Calculated properties

HgSeTe2Zn2 in P3m1, under biaxial strain of +3% in the (10-10) plane by r²SCANh → calculated direct band gap 0.749 eV
MoSi4TaTi2 in Pmm2 by PET-OMAD-S (machine-learned potential) → bulk modulus K 164 GPa
BaNb2O6Ta in Amm2 by MACE-MPA-0 (machine-learned potential) → volume per atom 13.7 Å³ per atom
Ca3FeGe2O8 in C2/c by PBE+U → volume per atom 13.2 Å³ per atom
CoNi2Pd in P2/m by SevenNet-l3i5 (machine-learned potential) → shear modulus (VRH average) 75.92 GPa, E_VRH 203.6 GPa, VRH Poisson's ratio 0.341, longitudinal wave velocity of the polycrystalline aggregate 5.706 km s⁻¹, polycrystalline transverse sound velocity 2.806 km s⁻¹, Debye temperature from elastic constants 407.8 K
AlBi3O6 in R3, under biaxial strain of +3% in the (0001) plane by PBE0@PBE → calculated Eg 3.97 eV
PtCoGeSi in Pmn21 by MACE-MPA-0 (machine-learned potential) → volume per atom 14.2 Å³ per atom
La2Na2O10Zr3 in I4/mmm by r²SCAN+D3(BJ) (remark: doubtful) → orientationally averaged effective hole mass (harmonic average) 1.420 m0
ordered Sc0.5In0.5N in R-3m by mBJ → calculated Eg 2.74 eV
titania-II by revPBE → enthalpy of formation -2.96 eV/atom [observed: TiO2 (rutile, P42/mnm): formation enthalpy = -945 kJ/mol, or -3.26 eV/atom (298.15 K)]
A15 GaMo3, under biaxial strain of +0.75% in the (001) plane by PBE → N(E) within ~0.2 eV of EF 0.468 states/eV per atom, E_strain 2.387 meV per atom, average in-plane stress (tensile positive) 3.420 GPa
BST50 in Fm-3m, under uniaxial strain of -2% in the [001] direction by PBE → volume per atom 12.6 Å³ per atom
iron in Im-3m, under biaxial strain of -0.8% in the (001) plane by EAM (force field) → E_strain 1.007 meV per atom, average in-plane stress (tensile positive) -1.731 GPa
Cu2Ir2MoW3 in Pm, under biaxial strain of -3% in the (010) plane by PBEsol → volume per atom 13.6 Å³ per atom
PtAgCuAl in Pmmm by LDA → N(E) within ~0.2 eV of EF 0.365 states/eV per atom, Fermi velocity averaged over the Fermi surface 7.030 10⁵ m/s
CdPb2S3 in P-3m1 by PBE (remark: doubtful) → electron band mass 0.19 m0